According to HSE06, InRuO4 (I41md) has a theoretical least direct gap of 1.83 eV and a theoretical band gap with spin-orbit coupling of 1.83 eV.
According to r²SCAN+U, the (010) face of yttrium cobalt tungsten oxide YCoW₂O₈ (P-1, triclinic) (on: cation) has an adsorption energy of NH3 on a metal or metalloid ion of -1.20 eV.
At the r²SCAN+rVV10 level, the sodium lanthanum selenide NaLa₂Se₃ (P-3m1, trigonal) shows a shear modulus of 27 GPa and a Young's modulus of 68 GPa.
According to r²SCAN+rVV10, the (010) surface of TlCu2Te3 (Cc) has a surface energy of 0.49 J/m².
According to HSE06, BaFe₂O₄ (barium monoferrite) (Cmc2₁, orthorhombic) has an energy of formation of -2.17 eV per atom.
According to PET-MAD, the (110) face of schafarzikite-type MnSb₂O₄ has an adsorption energy of whole H2 by a learned potential, which relaxed the structures of -0.82 eV.
At the r²SCAN level, PbCu3O6 (Cmmm) shows a theoretical band gap of 0.00 eV.
At the r²SCAN+rVV10 level, the (100) face of barium gallium aluminum selenide BaGaAlSe₄ (P4/nbm, tetragonal) shows an ionization potential of 6.17 eV.
According to r²SCAN+rVV10, the (11-22) face of iron aluminum germanide Fe₃Al₂Ge (P6₃/mmc, hexagonal) has a surface energy of 1.92 J/m².
According to r²SCAN, inverse trirutile Cr2WO6 (P42/mnm) has a lowest optical vibration at Γ of 93 cm⁻¹.
According to r²SCAN, a V_Fe× center in FeIr₃ intermetallic (I4/mmm, tetragonal) (Fe-rich) has a defect formation energy of 2.20 eV.
At the HSE06 level, Na₂O₂ (sodium peroxide) (P-62m, hexagonal) shows a net moment of 0.00 μB per atom.
According to r²SCAN+rVV10, Bi24NbSb7S48 (P1) has a volume of 25.9 Å³ per atom.
At the r²SCAN level, Zr30Sn18Si5Sb (R-3m) shows a shear modulus of 77 GPa and a Young's modulus of 190 GPa.
At the r²SCAN level, Cs₂TiO(P₂O₇) (Pnma, orthorhombic) shows an energy of formation of -2.67 eV per atom.
At the HSE06 level, AgCuCdSnSe₄ (I-4, tetragonal) shows a volume of 26.5 Å³ per atom.
At the HSE06 with spin-orbit coupling level, the thallium gold telluride TlAuTe₃ (P2₁/m, monoclinic) shows a theoretical band gap of 0.48 eV.
At the r²SCAN level, the niobium nickel carbide Nb₃Ni₃C (Fd-3m, cubic) shows a density of 8.56 g/cm³, an energy above competing phases of 87 meV/atom, a cohesive energy of 6.17 eV/atom and a states at Fermi level of 0.90 per eV per atom.
According to r²SCAN, the zirconium indium sulfide Zr₃InS (Cmcm, orthorhombic) has a bulk modulus of 119 GPa.
According to DD-r²SCANH with spin-orbit coupling, the copper zinc indium sulfide Cu₂ZnIn₂S₅ (C222₁, orthorhombic) has a theoretical band gap of 1.47 eV.
According to derived from HSE06, and from the study of a defect (r²SCAN, against HSE06's band edges), a Co_Hf center in OII-hafnium dioxide has a distance of Co's acceptor level from the nearer band edge of 1.21 eV.
According to G0W0 from r²SCAN, the gallium tin telluride Ga₂SnTe (I-42d, tetragonal) (start: r²SCAN) has a least direct gap by G0W0 from r2SCAN of 0.63 eV and an excess of the least direct gap over the band gap by G0W0 from r2SCAN of 0.00 eV.
At the r²SCAN level, Sc17OsMo3O36 (P1) shows a density of 4.70 g/cm³, an energy above competing phases of 41 meV/atom and a cohesive energy of 6.77 eV/atom.
According to r²SCAN, the (30-31) surface of HfZr3 (P63/mmc) has a surface energy of 1.83 J/m².
At the PBEsol level, the (001) face of niobium cobalt silicide Nb₄CoSi (P4/mcc, tetragonal) (no spin) shows a surface energy of 2.79 J/m².
At the r²SCAN+U level, Na₂Mn(SO₄)₂ (C2/c, monoclinic) shows a shear modulus of 27 GPa and a Young's modulus of 68 GPa.
At the r²SCAN level, the (013) face of tantalum rhodium silicide TaRhSi (Pnma, orthorhombic) shows a work function of 4.43 eV.
According to r²SCAN, against HSE06's band edges, a Hᵢ center in MgAgAs-type ScAuSn has a formation energy of interstitial H⁺ at the valence-band top of 1.87 eV.
According to r²SCAN, MgTaRh₂ intermetallic (P4/mmm, tetragonal) has a volume of 15.6 Å³ per atom.
According to r²SCAN+rVV10, a neutral Te vacancy in CsEr2Ag3Te5 (Cmcm) (Te-rich) has a defect formation energy of 2.09 eV.
According to r²SCAN, the (101) face of LuAl₃₁Sb₁₆P₁₆ (C2, monoclinic) has a surface energy of 0.91 J/m².
At the r²SCAN level, the (103) face of BaAgInSn₂ intermetallic (I-4m2, tetragonal) shows an adsorption energy of whole CH4 in r2SCAN of -0.15 eV.